| Crystal | Space group | System | measured | Method | Remark | Result |
|---|---|---|---|---|---|---|
| Ti$_2$TaNbC$_3$ | #160 | neutral niobium interstitial, 28-atom supercell | - | mBEEF | doubtful: the cell, or its vacuum, may be too small for this result | DOS near E$_F$ (about ±0.4 eV) 0.383 states/eV per atom |
| titanium orthosilicate (TiSiO$_4$) | #216 | niobium-for-titanium substitution, 1/4 substitution | - | WC | - | M$_{tot}$ per cell 1 μ_B; maximum site-projected spin moment 0.492 μ_B |
| AgCu$_2$TiS$_4$ | #121 | antimony-for-sulfur substitution, 1/16 substitution | - | DFT (r2SCAN) | - | DOS near E$_F$ (about ±0.4 eV) 0.561 states/eV per atom |
| HfCoAl | #189 | (10-10) surface, 11.8 Å thick film | - | SCAN+rVV10 | doubtful: it includes the strain energy of another functional's geometry | surface energy σ 2.58 J/m^2 |
| CoNi$_3$Cu$_2$ | #99 | - | - | r2SCAN+rVV10 | - | net magnetization 0.63 μ_B/atom |
| Hf$_3$C$_2$O | #12 | - | - | MACE-MPA-0 (machine-learned potential) | without LO-TO splitting | highest Γ-point phonon frequency 564 cm^-1 |
| hafnium germanate (HfGeO$_4$) | #88 | tungsten-for-germanium substitution, 1/4 substitution | - | r2SCAN+rVV10 | - | M$_{tot}$ per cell 2 μ_B; maximum site-projected spin moment 0.969 μ_B |
| Rb2NaYCl6 | Fm-3m | - | - | DFT (PBEsol) | - | shear modulus (VRH average) 10.69 GPa; Young's modulus (Voigt–Reuss–Hill average) 27.46 GPa; c$_{11}$ 45.85 GPa; c$_{12}$ 8.86 GPa; c$_{44}$ 7.28 GPa; isotropic Poisson ratio (VRH) 0.284 |
| B-niobia | #15 | nickel-for-niobium substitution, 1/8 substitution | undoped Nb2O5 (U3O8 type): band gap = 3.3 eV | r2SCANh | - | computed maximum bandgap in the neighbourhood of the Fermi energy 1.846 eV; computed ε(lowest unoccupied) − ε(highest occupied) 1.846 eV; M$_{tot}$ per cell 1 μ_B; maximum site-projected spin moment 0.848 μ_B |
| BaNiGe | #62 | (100) surface, 8.8 Å thick film | - | DFT (LDA) | doubtful: it includes the strain energy of another functional's geometry | surface energy σ 0.80 J/m^2 |
| CaGa$_4$ | #139 | (100) surface, 6.5 Å thick film | - | DFT (r2SCAN) | - | mean nearest-neighbour distance 2.706 angstrom; geometric slab thickness excluding atomic radii 4.625 angstrom; minimum atomic pair distance r$_{min}$ 2.532 angstrom |
| ZrWO4 | I41/amd | (110) surface, 5.2 Å film | - | DFT (r2SCAN) | - | mean nearest-neighbour distance 1.991 angstrom; geometric slab thickness excluding atomic radii 3.396 angstrom; minimum atomic pair distance r$_{min}$ 1.971 angstrom |